Simulation summary

We ran ωB97M-V/SMD//B3LYP-D4 on the aqueous cleavage of the Ge-Ge bond of GeH2(GeH3)-GeH3 (a cluster model of germanium) by acid hydrolysis with H3O⁺ (3 further explicit waters, etchant at 1 mol/L, an alternative to the lowest path found, dissociative path) (remark: this method missed its lab check; rough, as a constrained structure stands in for a saddle; ωB97M-V's barriers for Ge and SiGe are far above those from measured etch rates) and found that its Gibbs energy barrier at 25 °C (largest rise from the reactants or any minimum reached first) is 197.1 kJ/mol. When the aqueous-phase attack of the OH⁻ ion that cleaves the Si–N bond of Si(NHSiH3)(NH2)2-NHSiH3 (a cluster representing silicon nitride) (3 further explicit waters, etchant at 1 mol/L, an alternative to the lowest path found, associative path) is calculated with PBE0-D3(BJ)/SMD//B3LYP-D4 (remark: this method missed its lab check; ωB97M-V's Si-N barriers are far below those from measured etch rates), the Gibbs energy barrier at 25 °C (largest rise from the reactants or any minimum reached first) is 61.6 kJ/mol. When the aqueous cleavage of the Si-N bond of SiH2(NH2)-NHSiH3 (a cluster model of hydrogen-rich nitride or polysilazane) by HF with H3O⁺ (3 further explicit waters, etchant at 1 mol/L, its parts already together, an alternative to the lowest path found, associative path) is calculated with r²SCAN-D4/SMD//B3LYP-D4 (remark: this method missed its lab check; rough, as a constrained structure stands in for a saddle; ωB97M-V's Si-N barriers are far below those from measured etch rates), the Gibbs energy barrier at 25 °C (largest rise from the reactants or any minimum reached first) is 16.0 kJ/mol. We ran ωB97M-V/SMD//B3LYP-D4 on the aqueous-phase hydrolysis of the Ge-Si linkage by water in the Ge(GeH3)2(OH)-SiH3 cluster representing SiGe (3 further explicit waters, in pure water, an alternative to the lowest path found, direct path with no adduct) (remark: this method missed its lab check; rough, as a constrained structure stands in for a saddle; ωB97M-V's barriers for Ge and SiGe are far above those from measured etch rates) and found that its Gibbs energy barrier at 25 °C (largest rise from the reactants or any minimum reached first) is 167.7 kJ/mol. When the aqueous cleavage of the Si-O bond of Si(OSiH3)2(OH)-OSiH3 (a cluster model of SiO2) by water (helped by HF) (3 further explicit waters, etchant at 1 mol/L, an alternative to the lowest path found, associative path) is calculated with PBE0-D3(BJ)/SMD//B3LYP-D4 (remark: this method missed its lab check), the Gibbs energy barrier at 25 °C (largest rise from the reactants or any minimum reached first) is 86.6 kJ/mol. We ran r²SCAN-D4/SMD//B3LYP-D4 on the aqueous cleavage of the Si-C bond of Si(CH2SiH3)2(OH)-CH2SiH3 (a cluster model of SiC or SiCO) by HF (3 further explicit waters, etchant at 1 mol/L, dissociative path) (remark: this method missed its lab check) and found that its Gibbs energy barrier at 25 °C (largest rise from the reactants or any minimum reached first) is 134.6 kJ/mol and its log10 of the Eyring rate per bond in s⁻¹ (25 °C, 1 mol/L of etchant) is -10.8. We ran ωB97M-V/SMD//B3LYP-D4 on the aqueous cleavage of the Si-O bond of Si(OH)2(O⁻)-OSiH3 (a cluster model of SiO2 in an alkali) by HF (3 further explicit waters, etchant at 1 mol/L, associative path) (remark: this method missed its lab check) and found that its Gibbs energy barrier at 25 °C (largest rise from the reactants or any minimum reached first) is 43.7 kJ/mol and its log10 of the Eyring rate per bond in s⁻¹ (25 °C, 1 mol/L of etchant) is 5.1. We ran LC-ωPBE-D3(BJ)/SMD//B3LYP-D4 on the splitting of the germanium–hydrogen bond of Ge(SiH3)3–H (a cluster mimicking SiGe) by the HF2⁻ anion in water (3 further explicit waters, etchant at 1 mol/L, direct path with no adduct) (remark: this method missed its lab check; ωB97M-V's barriers for Ge and SiGe are far above those from measured etch rates) and found that its Gibbs energy barrier at 25 °C (largest rise from the reactants or any minimum reached first) is 147.9 kJ/mol and its log10 of the Eyring rate per bond in s⁻¹ (25 °C, 1 mol/L of etchant) is -13.1. We ran ωB97M-V/SMD//B3LYP-D4 on the aqueous cleavage of the Si-C bond of SiF3-CH3 (a cluster model of a low-k organosilicate) by HF (6 further explicit waters, etchant at 1 mol/L, an alternative to the lowest path found, associative path) (remark: this method missed its lab check) and found that its Gibbs energy barrier at 25 °C (largest rise from the reactants or any minimum reached first) is 144.9 kJ/mol. We ran ωB97M-V/C-PCM//B3LYP-D4 on the aqueous cleavage of the Ge-O bond of GeH(GeH3)2-OH (a cluster model of germanium) by HF with H3O⁺ (3 further explicit waters, etchant at 1 mol/L, its parts already together, associative path) (remark: this method missed its lab check; rough, as its top isn't a saddle) and found that its Gibbs energy barrier at 25 °C (largest rise from the reactants or any minimum reached first) is 27.5 kJ/mol and its log10 of the Eyring rate per bond in s⁻¹ (25 °C, 1 mol/L of preassociated etchant) is 8.0. We ran PBE0-D3(BJ)/SMD//B3LYP-D4 on acidic Sn–O hydrolysis (cluster: Sn(OH)3-OSn(OH)3, model for: SnO2, etchant: aq. H3O⁺) (6 further explicit waters, etchant at 1 mol/L, hydrolysis) (remark: this method missed its lab check; the metal has fewer neighbors than in many solids, so may react far more easily than its film; the metal may hold too few waters; ωB97M-V's barriers on metals are below measured ones; forms with a further bridge, which can be much lower, were left out) and found that its Gibbs energy barrier at 25 °C (largest rise from the reactants or any minimum reached first) is 38.3 kJ/mol and its log10 of the Eyring rate per bond in s⁻¹ (25 °C, 1 mol/L of etchant) is 6.1. When H3PO4 attack on GeH2(GeH3)–OH (molecular model of germanium) in water with cleavage of the Ge–O bond (3 further explicit waters, etchant at 1 mol/L, associative path) is calculated with ωB97M-V/SMD//B3LYP-D4 (remark: this method missed its lab check), the Gibbs energy barrier at 25 °C (largest rise from the reactants or any minimum reached first) is 47.7 kJ/mol, the log10 of the Eyring rate per bond in s⁻¹ (25 °C, 1 mol/L of etchant) is 4.4 and the log10 of the second-order Eyring rate constant per bond in L mol⁻¹ s⁻¹ (25 °C, dilute limit) is 4.4. We ran ωB97M-V/C-PCM//B3LYP-D4 on the reaction GeH2(SiH3)-H + F⁻ (Ge-H cleavage, aqueous, SiGe cluster model) (3 further explicit waters, etchant at 1 mol/L, direct path with no adduct) (remark: this method missed its lab check; ωB97M-V's barriers for Ge and SiGe are far above those from measured etch rates) and found that its Gibbs energy barrier at 25 °C (largest rise from the reactants or any minimum reached first) is 178.6 kJ/mol and its log10 of the Eyring rate per bond in s⁻¹ (25 °C, 1 mol/L of etchant) is -18.5. When the splitting of the germanium–hydrogen bond of GeH(SiH3)F–H (a cluster mimicking SiGe) by the OH⁻ anion in water (3 further explicit waters, etchant at 1 mol/L, associative path) is calculated with ωB97M-V/SMD//B3LYP-D4 (remark: this method missed its lab check; ωB97M-V's barriers for Ge and SiGe are far above those from measured etch rates), the Gibbs energy barrier at 25 °C (largest rise from the reactants or any minimum reached first) is 98.7 kJ/mol, the log10 of the Eyring rate per bond in s⁻¹ (25 °C, 1 mol/L of etchant) is -4.5 and the log10 of the second-order Eyring rate constant per bond in L mol⁻¹ s⁻¹ (25 °C, dilute limit) is -2.8. When the oxidative attack of aqueous ClO⁻ on the Ge–Si bond of the Ge(SiH3)(OH)2–SiH3 cluster model of SiGe (3 further explicit waters, etchant at 1 mol/L, an alternative to the lowest path found, one-step oxidation) is calculated with ωB97M-V/SMD//B3LYP-D4 (remark: this method missed its lab check; ωB97M-V's barriers for Ge and SiGe are far above those from measured etch rates), the Gibbs energy barrier at 25 °C (largest rise from the reactants or any minimum reached first) is 47.4 kJ/mol. We ran DLPNO-CCSD(T)/CBS//B3LYP-D4 plus ωB97M-V/SMD solvation on Si-Si bond cleavage in SiH2F-SiH3 (a cluster model of silicon) by HF in aqueous solution (3 further explicit waters, etchant at 1 mol/L, associative path) (remark: this method missed its lab check) and found that its Gibbs energy barrier at 25 °C (largest rise from the reactants or any minimum reached first) is 94.7 kJ/mol and its log10 of the Eyring rate per bond in s⁻¹ (25 °C, 1 mol/L of etchant) is -3.8.